Simulation summary

formula	symmetry	system	functional	remark	result
YAg2In	-	slab model of the (110) surface, thickness ≈ 10 Å	r2SCAN	-	work function φ 3.90 eV
Ca2Ir2InSn3 (010)	#8	slab thickness = 6.5 Å	HSE12s	-	calculated VBM–CBM gap 0.00 eV
Ta2NbGe2 (100)	#127	slab thickness = 3.4 Å	WC	-	work function φ 4.58 eV
BaCaMgZn	F-43m	neutral Mg-on-Ca antisite, 32-atom cell	r2SCAN	-	mean outward NN displacement Δr around the defect -0.150 Å; maximum host-atom displacement Δr_max 0.196 Å
Ac2MnO2Se2	#2	neutral oxygen self-interstitial, 28-atom cell, μi = μi(pure element)	r2SCAN	-	formation energy -1.05 eV
InCuGa2O4	C2/m	neutral Ga-on-Cu antisite, 32-atom cell, from the pure elements	LDA	doubtful: it includes the strain energy of another functional's geometry	formation energy -1.04 eV
ZrTaSi	#139	-	LDA	-	density of states within about 0.2 eV of the Fermi energy 0.514 states/eV per atom
Sc2ZnAl	#123	yttrium on the scandium site, x_Y = 25%	HSE06	-	density of states within about 0.4 eV of the Fermi energy 0.428 states/eV per atom
BaRh2GaAs	#107	-	r2SCAN+SOC	-	density of states within about 0.4 eV of the Fermi energy 0.317 states/eV per atom
ordered W0.5Mo0.5S0.5Te1.5	#8	arsenic on the tellurium site (site 1 of 3), on 1 of 12 sublattice sites	rVV10	doubtful: it relaxed to a cell whose proportions differ from the given one's by over 8%	total magnetization of the cell 0.435 Bohr magnetons; largest atomic spin magnetic moment 0.074 Bohr magnetons
Ti2VO6	#136	neutral vacant oxygen site (site 2 of 2), 36-atom simulation cell	HSE03	doubtful	calculated largest eigenvalue gap in the neighborhood of the Fermi level 0.884 eV
HfTa4N4	I4/m	-	SG4	-	atomic volume 11.5 Å³/atom
InAsS3	-	Ti substituting for As in a sheet, 1 in 4	MACE-MPA-0 (machine-learned potential)	-	ΔE_sub -2.98 eV
B2PAs	#8	neutral arsenic antisite on the phosphorus site, +1.2% equibiaxial strain in (10-10) ∥ cubic {211}, supercell size: 36 atoms	GW (G₀W₀@PBEsol)	-	calculated largest eigenvalue gap in the neighborhood of the Fermi level 1.439 eV; calculated E_LUMO − E_HOMO 1.439 eV
La6GeTe5 (010)	#12	slab thickness = 13.5 Å	HSE06	-	work function φ 2.79 eV
CuGe2As3 (010)	#44	slab thickness = 17.7 Å	WC	-	work function φ 4.59 eV
Co2AlSi2	#164	molybdenum on the cobalt site, x_Mo = 16.7%	r2SCAN+SOC	-	density of states within about 0.4 eV of the Fermi energy 0.488 states/eV per atom
Cu2ZnAl2	#13	gallium on the zinc site, on 1 of 6 sublattice sites	r2SCAN	-	ΔE_sub -0.06 eV
ScInAl2N4	C2/m	-	HISS	-	calculated VBM–CBM gap 3.83 eV
RbZnInAs2 (100)	#12	slab thickness = 20.2 Å	r2SCAN	-	IP 3.85 eV
CsAuClF2	#12	-	PET-MAD-S 1.6 (machine-learned potential)	-	B0 12 GPa
Mg3CdZn3O7	R3m	neutral Zn vacancy (site 3 of 3), 42-atom cell, from the pure elements	LDA	doubtful: it includes the strain energy of another functional's geometry	formation energy 5.76 eV
Ba2SrPd (010)	#71	slab thickness = 12.1 Å	SG4	doubtful: it includes the strain energy of another functional's geometry	specific surface energy 0.40 J/m²
Ba3Cu2Si4	C2/m	(001) surface, 8.7 Å film	LDA	-	density of states within about 0.2 eV of the Fermi energy 0.742 states/eV per atom